First-principles data

trigonal MgCd₂S₃ (P3m1, trigonal) by GLLB-SC -> hole conductivity effective mass (directional harmonic mean) 0.526 m_e
triclinic Be₂Zn₄Se₄STe (P1, triclinic) by PBEsol -> hole conductivity effective mass (directional harmonic mean) 0.342 m_e, G_Hill 33.28 GPa, Hill-averaged Young's modulus 85.61 GPa, Poisson's ratio (Hill) 0.286, polycrystalline longitudinal elastic wave velocity vl 4.698 km/s
LiNbOsPb (F-43m) by MS2 -> hole conductivity effective mass (directional harmonic mean) 0.475 m_e
orthorhombic Ca₄Bi₆O₁₃ (Amm2, orthorhombic) by LDA -> hole conductivity effective mass (directional harmonic mean) 1.213 m_e
NaAg4I5 (I4/mmm) by GFN1-xTB (tight binding) -> hole conductivity effective mass (directional harmonic mean) 0.503 m_e, G_Hill 16.43 GPa, Hill-averaged Young's modulus 44.46 GPa, elastic stiffness c11 69.38 GPa, elastic stiffness c12 47.65 GPa
monoclinic Cs₂SnGeF₂Br₄ (Pm, monoclinic) by vdW-DF2 -> hole conductivity effective mass (directional harmonic mean) 1.339 m_e
monoclinic GeIBr₂ (C2/m, monoclinic) by r2SCAN+rVV10 -> hole conductivity effective mass (directional harmonic mean) 2.183 m_e
monoclinic Ba₅SrS₂Se₄ (C2/m, monoclinic) by PBEsol -> hole conductivity effective mass (directional harmonic mean) 0.527 m_e, G_Hill 24.56 GPa, Hill-averaged Young's modulus 61.86 GPa, Γ-point frequency of the computational cell's topmost phonon branch 208.8 cm-1, Ba₃SSe₂–Sr₃SSe₂ mixing energy (P3̄m1 endmembers as reference) 6.579 meV atom⁻¹, Poisson's ratio (Hill) 0.259
Ra3CaO4 (Cmmm) by HISS+SOC (remark: doubtful) -> hole conductivity effective mass (directional harmonic mean) 0.730 m_e
monoclinic MgZn₄Se₄Te (Cm, monoclinic) by r2SCAN+D3(BJ)-ATM (remark: doubtful) -> hole conductivity effective mass (directional harmonic mean) 0.345 m_e
trigonal Ca₂H₂O₂ClBr (P3m1, trigonal) by PBEsol -> hole conductivity effective mass (directional harmonic mean) 1.007 m_e, G_Hill 20.11 GPa, Hill-averaged Young's modulus 52.43 GPa, elastic stiffness c11 83.47 GPa, elastic stiffness c12 35.94 GPa
In4O4I3Br (Cm) by r2SCAN+D3(BJ)-ATM -> hole conductivity effective mass (directional harmonic mean) 0.669 m_e
trigonal Pb₂SrS₃ (P3̄m1, trigonal) by TASK -> hole conductivity effective mass (directional harmonic mean) 0.331 m_e
AgCuCdSiSe4 (I-4) by r2SCAN+D3(BJ) -> hole conductivity effective mass (directional harmonic mean) 0.304 m_e
tetragonal GaAl₄P₅ (I4̄, tetragonal) by PBEsol -> hole conductivity effective mass (directional harmonic mean) 0.318 m_e, G_Hill 46.91 GPa, Hill-averaged Young's modulus 119.2 GPa, elastic stiffness c11 139.5 GPa, elastic stiffness c12 54.91 GPa
tetragonal CaHgF₄ (P4/mmm, tetragonal) by PBEsol (remark: doubtful) -> hole conductivity effective mass (directional harmonic mean) 4.721 m_e
monoclinic Mg₂Cd₂TeS₃ (Cm, monoclinic) by PBEsol (remark: doubtful) -> hole conductivity effective mass (directional harmonic mean) 0.490 m_e
Ca3S2Te (P-3m1) by PBEsol -> hole conductivity effective mass (directional harmonic mean) 0.421 m_e, G_Hill 35.34 GPa, Hill-averaged Young's modulus 86.79 GPa, elastic stiffness c11 97.07 GPa, elastic stiffness c12 27.56 GPa
triclinic Hg₄C₄PN₇ (P1, triclinic) by HSE06 -> hole conductivity effective mass (directional harmonic mean) 0.975 m_e
Na2TlNbO4 (I-42m) by AM05 -> hole conductivity effective mass (directional harmonic mean) 2.780 m_e
triclinic Sn₃PtS₄Se₂Te₂ (P1, triclinic) by r2SCAN+D3(BJ) (remark: doubtful) -> hole conductivity effective mass (directional harmonic mean) 0.759 m_e
monoclinic Li₂AlGaI₈ (C2, monoclinic) by r2SCAN (remark: doubtful) -> hole conductivity effective mass (directional harmonic mean) 1.434 m_e
hexagonal LiSrBi (P6₃/mmc, hexagonal) by r2SCAN -> hole conductivity effective mass (directional harmonic mean) 0.164 m_e, median optical transition energy E_med 3.160 eV
Y2Sc2AlN5 (R-3m) by r2SCAN -> hole conductivity effective mass (directional harmonic mean) 0.415 m_e